First-principles data

| Formula | Symmetry | System | Functional | Remark | Result |
|---|---|---|---|---|---|
| extra H atom at an interstitial site in an m-HfO2(010) stack between TiN(001) electrodes, O-enriched by 7.5 per nm² | - | monoclinic HfO2 side of interface 1, 8.4 Å from the outer electrode plane, sheet density 9.4×10¹³ cm⁻² | LAK | one site in one model; only one void was searched; not checked against measurements | formation energy with the electron reservoir at the electrode Fermi level and H2 molecules as the atomic reservoir 1.06 eV |
| NiAl | Pm-3m | free-standing 3.04 nm thick (110) film, 15 atomic layers, with 8.6 N atoms/nm² adsorbed in an ordered layer on the top face | PBEsol on rescaled r²SCAN geometries | not checked against measurements | adsorption energy per N atom relative to ½ N2 (negative = bound, no ZPE) 0.34 eV |
| In-Ga-Zn oxide (amorphous, 2:2:1 metal atomic ratio) | - | O atom (bonded to 3 In and 1 Zn; 2.90 Å from the defect) at interstitial H (charge +1; as a hydroxyl; nearest metals Zn at 2.4 Å, In at 2.4 Å, Zn at 2.6 Å, Ga at 2.7 Å and Zn at 2.9 Å) | LAK on r²SCAN geometries | such values missed their lab check; a learned potential made the glass | ¹⁷O quadrupolar coupling constant C_Q -2.68 MHz |
| 4H-carborundum | P63mc | substitutional W impurity at the Si site, 4H polytype, charge +1, spin 1/2, on the quasi-cubic site of Si, about Cs symmetry, nucleus: Si with 4 C at 1.87 to 1.88 Å, 3.14 Å from the atom with the most spin, mean of 2 alike | HSE06 | - | local spin population from Voronoi analysis 0.021 electrons; local s-channel spin population (PAW-sphere projection) 0.006 electrons; p-orbital spin population in the atom's PAW sphere 0.011 electrons |
| a-Al2O3 with a surface OH coverage of 7.2 per nm² | - | reaction O-H* + MoO2Cl2 → O-MoO2Cl* + HCl at a full inhibitor layer of 1,2-ethanedithiol (bound by ethanedithiol + OH* → C2H5S2* + H2O; 2.7 per nm²), less one molecule per cell,, lateral cell area: 1.11 nm² | r²SCAN+rVV10 | one patch of a glass that a learned potential made; the slab has a lower form | reacting H···Cl separation at the transition state 1.84 Å; reacting Mo···O separation at the transition state 1.97 Å; reacting O···H separation at the transition state 1.04 Å; reacting Mo···Cl separation at the transition state 2.69 Å |
| Zr-doped monoclinic HfO2 (P21/c, 75% of cation sites) with the dopants successively filling adjacent cation planes perpendicular to the a axis of the polar phase | - | fully relaxed Zr24Hf8O64 supercell | LDA | - | theoretical electronic band gap (counting any defect levels) 3.6 eV |
| bixbyite diindium trioxide | - | Mg–vacancy defect pair (Mg_In–V_In), charge 0, spin 1, on the In site with 6 O at a mean 2.18 Å and the In site with 6 O at a mean 2.19 Å, about C1 symmetry, nucleus: O with 3 In at 2.07 to 2.15 Å, 2.82 Å from the atom with the most spin | HSE06 | - | a_iso(¹⁷O) -2.88 MHz; ¹⁷O anisotropic HFCC A_aniso (A∥ = A_iso + 2A_aniso) -2.68 MHz; oxygen-17 quadrupole coupling constant (QCC) 5.87 MHz; asymmetry of the EFG tensor 0.41; local spin population from Voronoi analysis 0.028 electrons; local s-channel spin population (PAW-sphere projection) 0.001 electrons |
| aqueous [Ru(C2H6O2)(H2O)4]³⁺ | - | octahedral, doublet, ligand bound by 2 alcohol OH, protonated at coordinated alcohol O ×2; ligand, in any protonation state: ethylene glycol | ωB97M-V/SMD//B3LYP-D4 with no outer waters | - | lowest Wiberg bond order from Ru to the ligand's alcohol OH 0.36; highest Wiberg bond order from Ru to the ligand's alcohol OH 0.41; smallest Wiberg bond order among the Ru–OH2 bonds 0.35; largest Ru–water Wiberg bond order 0.42 |
| gas-phase dissociative ionization e⁻ + iPrCpH → C5H5⁺ (SMILES [C]1=CC=CC1) + iPr + 2 e⁻ | - | parent molecule: 1-isopropylcyclopentadiene | PBE0-D3(BJ)//ωB97X-D3(BJ) | a ground state's spin is unsure | thermodynamic threshold energy at 0 K 12.69 eV |
| wurtzite ZnO | P63mc | Li on Zn's site next to a vacancy of Zn, in its lowest form at each charge | HSE06 | not checked against measurements | lowest diagonal component of the elastic dipole tensor in its principal axes, for charge state -1 and a Fermi level at the valence band edge (positive if it swells the crystal) 0.6 eV; intermediate principal double-force moment of the defect (elastic dipole, positive = expansive), charge -1, Fermi level at the top of the valence band 1.0 eV; highest principal component of the elastic dipole tensor, P_max (charge state -1, Fermi level at the valence band maximum, positive for expansion of the host) 1.6 eV |
| Si(110) with a monolayer of H (one on each outermost Si atom) | - | etch step (*Si)(*SiH)2SiH + HF(g) + NH3(g) → (*Si)(*SiH)2SiF + H2(g) + NH3(g) (HF replacing H, with NH3 as the proton's relay), periodic slab with a lateral area of 1.25 nm² | r²SCAN+rVV10 | its k-points omit Γ, so the gap may be too wide | energy of the highest occupied state of the initial slab, referenced to vacuum -5.31 eV; vacuum-aligned LUMO level of the starting slab -3.23 eV; highest occupied orbital energy ε_HOMO of the slab relative to E_vac (post-step, any volatile product removed) -5.45 eV |
| a-SiO2 surface with OH coverage of 4.1 nm⁻² | - | etch step (*O)3SiF + NH3(g) → (*O)2SiF(NH2) + *OH (NH3 breaking the Si-O back bond), cleavage of the 1.61 Å bond of the Si initially coordinated by F at 1.58 Å and O at 1.60, 1.61 and 1.63 Å, cell area 1.45 nm² | HSE06-D3(BJ)//r²SCAN+rVV10 | not checked against measurements; one patch of a glass that a learned potential made; one site of one small amorphous model; the reference surface relaxed to a lower form; the surface is metastable, as it has a lower form | adsorption energy of the pre-reaction complex (negative if exothermic) -0.67 eV; ΔE (separated reactants → product) -0.75 eV; product energy relative to the separated reactants at the best site found -0.81 eV |
| [PbF(OH)(H2O)2] in aqueous solution | - | singlet seesaw complex | B3LYP-D4/C-PCM with 12 explicit outer waters | - | average Pb–F bond length 2.324 Å; Pb–O(H) bond length (avg.) 2.270 Å; mean lead–oxygen distance for inner-sphere water ligands 2.639 Å; number of hydrogen bonds donated to outer-sphere water molecules 4; number of hydrogen bonds accepted from outer-sphere water molecules 6 |
| In-Ga-Zn oxide (amorphous, 5:1:6 metal atomic ratio) | - | Zn atom (bonded to 4 O; 2.89 Å from the defect) at an O vacancy holding one H (charge -1; as H on metal; the missing O was bonded to 3 In; nearest metals In at 1.9 Å, In at 2.2 Å, In at 2.4 Å, In at 2.5 Å and Ga at 3.6 Å) | HSE06 on r²SCAN geometries | such values missed their lab check; a learned potential made the glass; it may ionize in a larger cell; metals trap two of the electrons, and in HSE06 such forms are almost never as stable as charge +1; includes a lasting rearrangement of the glass | ⁶⁷Zn quadrupole coupling constant (C_Q) -10.7 MHz |
| pristine (-111) facet of m-HfO2 | - | O atom (in C5HF6O2; bonded to C, and to Hf of the surface; one of 2 alike) of reacted hexafluoroacetylacetone (enol) (split into C5HF6O2 (on Hf) and H (on O)), adsorbate coverage of 0.76 per nm² | r²SCAN on r²SCAN+rVV10 geometries | other products may be lower | atoms-in-molecules (AIM) charge on O in the ground state -1.20 e; range (max − min) of O 1s shifts over like atoms in the initial-state approximation 0.09 eV |
| clean (100)-oriented TiN surface | - | reaction [C5H7O2]* + TiCl4 → Cl* + [C5H7O2]TiCl3* at a full inhibitor layer of acetylacetone (enol) (bound by Hacac → C5H7O2* + ½ H2; 3.4 per nm²), less one molecule per cell,, lateral cell area: 1.78 nm² | optB88-vdW//r²SCAN+rVV10 | not checked against measurements | reaction energy to the adsorbed products, relative to the separated reactants -1.22 eV |